Zr6PtIn [Pm-3], neutral In vacancy, 32-atom cell, from the pure elements / DFT-PBEsol / defect formation energy: 3.87 eV
Cd3O8Sn2Zn [Pm], V_O⁰ defect (site 3 of 8), 28-atom cell, μ_i = μ_i(pure element) / r2SCAN+D3(BJ) / defect formation energy: 4.04 eV
Cr2N6NbTi3 [P3m1], O_i⁰ defect, 48-atom cell, μ_i = μ_i(pure element) / DFT (r2SCAN) / defect formation energy: 2.27 eV
AgCa2In [Fm-3m], In_Ag⁰ defect, 32-atom cell, μ_i = μ_i(pure element) / PET-MAD-S 1.6 (machine-learned potential) / defect formation energy: -0.59 eV
Cu3GaPd4 [I4/mmm], Pd_Ga⁰ defect, 32-atom cell, μ_i = μ_i(pure element) / DFT-PBEsol / defect formation energy: 2.13 eV
Al7As2Sb5 [Cm], V_Al⁰ defect (site 2 of 7), 42-atom cell, μ_i = μ_i(pure element) / DFT (r2SCAN) / defect formation energy: 3.15 eV
CGe6Si5Sn2 [P1], Si_Sn⁰ defect (site 2 of 2), 28-atom cell, μ_i = μ_i(pure element) / MACE-MPA-0 (machine-learned potential) / defect formation energy: -0.17 eV
NbCuAl [I4mm], neutral Cu-on-Nb antisite, 27-atom cell, from the pure elements / r2SCAN+SOC / defect formation energy: 1.27 eV
F6MgRb2Zn [P4/mmm], V_Rb⁰ defect, 30-atom cell, μ_i = μ_i(pure element) / DFT (LDA) (remark: doubtful: it includes the strain energy of another functional's geometry) / defect formation energy: 6.86 eV
Cu4La3O2P4 [I4/mmm], P_Cu⁰ defect, 26-atom cell, μ_i = μ_i(pure element) / DFT (r2SCAN) / defect formation energy: 1.86 eV
C4N4TaZr7 [Pm], V_N⁰ defect (site 3 of 4), 32-atom cell, μ_i = μ_i(pure element) / hybrid DFT (HSE06) (remark: doubtful: it includes the strain energy of another functional's geometry) / defect formation energy: 2.29 eV
InMnV6 [Pm-3], v_V⁰ defect, 32-atom cell, μ_i = μ_i(pure element) / r2SCAN+rVV10 / defect formation energy: 2.92 eV
Ta8Al [I4/mmm], neutral Ta vacancy (next to 1 Al and 13 Ta), 27-atom cell, Al-rich / PET-OMAD-S (machine-learned potential) / defect formation energy: 2.94 eV
AsGeSc4Te2 [P2/m], V_Ge⁰ defect, 32-atom cell, μ_i = μ_i(pure element) / DFT-PBEsol / defect formation energy: 2.75 eV
O12V5 [P1], v_V⁰ defect (site 4 of 5), 34-atom simulation cell, O-rich chemical potentials / DFT-PBEsol (remark: doubtful: the cell, or its vacuum, may be too small for this result) / defect formation energy: 3.14 eV
Sc2Ru4GaAl [P4/mmm], neutral Ga-on-Al antisite, 32-atom cell, from the pure elements / hybrid DFT (HSE06) (remark: doubtful: it includes the strain energy of another functional's geometry) / defect formation energy: 0.55 eV
AsIn6N5 [P3m1], V_In⁰ defect (site 2 of 6), 36-atom cell, μ_i = μ_i(pure element) / DFT-PBEsol (remark: doubtful: two programs disagree under PBEsol) / defect formation energy: -0.35 eV
Fe2IrZn [Cmmm], neutral Ir-on-Zn antisite, 32-atom cell, from the pure elements / DFT-PBEsol / defect formation energy: 0.07 eV
Ge7Ti4Zn [I-4m2], V_Zn⁰ defect, 48-atom cell, μ_i = μ_i(pure element) / DFT (r2SCAN) / defect formation energy: 1.29 eV
chalcopyrite Ga0.5Al0.5As [I-42d], Ga_Al⁰ defect, 40-atom cell, μ_i = μ_i(pure element) / hybrid DFT (HSE06) / defect formation energy: 0.32 eV
Y3NiIn3Si2 [P31m], neutral Y-on-In antisite, 27-atom cell, from the pure elements / DFT-PBEsol / defect formation energy: 0.14 eV
AuClRb2 [R-3m], V_Cl⁰ defect, 28-atom cell, μ_i = μ_i(pure element) / DFT-PBEsol / defect formation energy: 4.04 eV
Mo6NbTi [Amm2], V_Mo⁰ defect (site 1 of 4), 32-atom cell, μ_i = μ_i(pure element) / hybrid DFT (HSE06) (remark: doubtful: it includes the strain energy of another functional's geometry) / defect formation energy: 5.00 eV
Y2ScGaN4 [C2/m], neutral Y vacancy, 32-atom cell, from the pure elements / DFT-PBEsol (remark: doubtful) / defect formation energy: 8.02 eV
AsPd2SiSr [I4mm], Pd_i⁰ defect, 25-atom cell, μ_i = μ_i(pure element) / optPBE-vdW (remark: doubtful: it includes the strain energy of another functional's geometry) / defect formation energy: 2.04 eV
Au7CuSn8 [P-3m1], Au_Sn⁰ defect (site 3 of 4), 48-atom cell, μ_i = μ_i(pure element) / MACE-MPA-0 (machine-learned potential) / defect formation energy: 0.58 eV
Ni5SiTi [P4/mmm], V_Ni⁰ defect (11-fold site), 28-atom cell, μ_i = μ_i(pure element) / hybrid DFT (HSE06) (remark: doubtful: it includes the strain energy of another functional's geometry) / defect formation energy: 1.89 eV
BeCd2HgTe4 [Pmm2], Hg_Te⁰ defect (next to 2 Cd and 2 Hg), 32-atom cell, μ_i = μ_i(pure element) / PET-OMat-S (machine-learned potential) / defect formation energy: 1.42 eV
Cr4ScTa [F-43m], V_Sc⁰ defect, 24-atom cell, μ_i = μ_i(pure element) / DFT-PBEsol / defect formation energy: 5.07 eV
Mg3ScPt12 [P4/mmm], neutral Mg-on-Pt antisite (site 3 of 5), 32-atom cell, from the pure elements / r2SCAN+SOC (remark: doubtful: it includes the strain energy of another functional's geometry) / defect formation energy: -0.70 eV
CaCu6O8 [Fm-3m], V_O⁰ defect, 30-atom cell, μ_i = μ_i(pure element) / DFT-PBEsol / defect formation energy: 2.06 eV
Al3BaFe [Pm-3m], C_i⁰ defect, 35-atom cell, μ_i = μ_i(pure element) / DFT-PBEsol / defect formation energy: 1.63 eV